PET-OMAD-S (machine-learned potential) gives IrRhPd (P-3m1) a formation energy of 0.01 eV/atom.

r²SCAN predicts that the tetragonal Zr2Pd2AlSb(110) surface (I-42d, no. 122) (8.8 Å thick film) has a work function of 3.89 eV.

GGA-PBEsol gives monoclinic La3Pt4Ge2 (C2/m, no. 12) a density of states within about 0.2 eV of the Fermi level of 0.668 states/eV per atom.

HISS gives the tetragonal Pd7SnGe2(100) surface (I4/mmm, no. 139) (6.0 Å thick film) a calculated band gap of 0.00 eV.

HISS predicts that the monoclinic Pd2Au2Ag3(001) surface (C2/m, no. 12) (12.5 Å thick film) has a work function of 4.25 eV.

mBEEF predicts that a neutral vacant Sb site (6-fold site) in hexagonal KV3Sb5 (P6/mmm, no. 191) (simulation box of 27 atoms) has a density of states within about 0.4 eV of the Fermi level of 0.565 states/eV per atom.

PET-OMat-S (machine-learned potential) gives tetragonal AgCuSb (P4/nmm, no. 129) a formation energy of 0.04 eV/atom.

r²SCAN predicts that the tetragonal BaAu2ZnIn(100) surface (I-4m2, no. 119) (4.5 Å thick film) has a mean distance to the nearest neighbour of 2.766 Å, a distance between the film's outermost nuclei of 2.951 Å and a shortest distance between two atoms of 2.585 Å.

PET-OMat-S (machine-learned potential) predicts that the cubic TbHg(110) surface (Pm-3m, no. 221) (5.2 Å thick film) has a surface energy of 0.80 J/m2.

HSE predicts that an O substitutional on N in orthorhombic MgZr3N (Pmmm, no. 47) (sublattice concentration 1/6) has a density of states within about 0.4 eV of the Fermi level of 0.403 states/eV per atom.

r²SCAN predicts that the monoclinic Cr2MnZnF8(100) surface (C2/m, no. 12) (3.4 Å thick film) (remark: not the ground state) has a surface energy of 0.68 J/m2.

HSE predicts that the (001) surface of La2PdNiCu (P21/m) (14.0 Å film) has a calculated band gap of 0.00 eV.

r²SCAN gives orthorhombic Ba3LaSr4Zn2 (Amm2, no. 38) a mean distance from La to its 13 nearest neighbours of 3.922 Å.

PET-OMat-S (machine-learned potential) gives orthorhombic KNa4I5 (Immm, no. 71) (remark: without LO-TO splitting) a highest zone-center phonon frequency of 145 cm-1.

revPBE0 gives Zr substituting for In in AgCd2InSe4 (I-42m) (1 in 4) (remark: doubtful: the moment doesn't fit the electron count, so bands are partly filled on this k-mesh) a calculated widest gap near the Fermi level of 1.700 eV, a calculated gap between filled and empty levels of 0.000 eV, a net spin moment of the cell of 0.750 μB and a largest spin moment on one atom of 0.471 μB.

r²SCAN gives a Ge substitutional on Sb (site 3 of 3) in trigonal InAl5As3Sb3 (P3m1, no. 156) (sublattice concentration 1/9) a lattice constant a of 4.196 Å, a lattice constant c of 20.91 Å, a mean distance from the doped site to its 4 nearest neighbours of 2.447 Å and a change in volume per atom of -1.474 %.